Compound	Symmetry	System	Method	Remark	Result
L12 ScRh3(311) surface	-	film thickness 4.7 Å	HSE06	-	workfunction 4.43 eV
hexagonal BaMnCO3F2	P63/m	neutral Vac_Ba center, relative to the pure elements, supercell of 48 atoms	PBEsol	-	formation energy 5.86 eV
hexagonal YInO3	P63cm	Pb_Y center (site 2 of 2), site fraction 1/6	r2SCAN	-	total magnetization of the cell 1 μB; largest on-site spin moment 0.245 μB
monoclinic WSi5C6	P2	P_C center (next to 3 Si and 1 W), site fraction 1/12	r2SCAN	-	substitution energy E_sub 0.94 eV
tetragonal cerium copper silicide CeCu2Si2(100) surface	I4/mmm	film thickness 4.0 Å	r2SCAN	-	avg. NN distance rNN 2.468 Å; vertical distance between the film's topmost and bottommost nuclei 2.087 Å; shortest interatomic contact 2.345 Å
monoclinic W2S3Te	C2/m	-	HSE06+D3(BJ)	doubtful: it includes the strain energy of another functional's geometry	heat of formation -0.73 eV atom⁻¹
orthorhombic GeTiO4	Pmmm	-	PBEsol	-	heat of formation -2.42 eV atom⁻¹
orthorhombic Co4V2Si3Ge	Amm2	-	HSE06	doubtful: the cells may be in different spin or electronic states, so their differences needn't come from the stated change	density of states N(E) averaged over approximately EF ± 0.4 eV 0.217 states/eV per atom; spin polarization P close to the Fermi level -58.27 %; largest on-site spin moment 2.329 μB; energy of mixing ΔE_mix (reference states: Co2VSi2 and Co2VGe2, both in space group I4/mmm) -76.83 meV/atom
orthorhombic Mg2Au3Ag3 intermetallic	Immm	(010) facet, film thickness 9.6 Å	r2SCAN	-	avg. NN distance rNN 2.759 Å; vertical distance between the film's topmost and bottommost nuclei 7.804 Å; shortest interatomic contact 2.642 Å
monoclinic Ga7As5Sb2	Cm	Te_Sb center (site 1 of 2), site fraction 1/6	r2SCAN	doubtful	substitution energy E_sub 0.33 eV
orthorhombic iron copper germanide FeCuGe4	Fmmm	-	r2SCAN	-	density of states N(E) averaged over approximately EF ± 0.4 eV 0.357 states/eV per atom
monoclinic Pt4CuSn intermetallic	C2/m	(100) facet, film thickness 4.4 Å	r2SCAN	-	avg. NN distance rNN 2.631 Å; vertical distance between the film's topmost and bottommost nuclei 2.983 Å; shortest interatomic contact 2.593 Å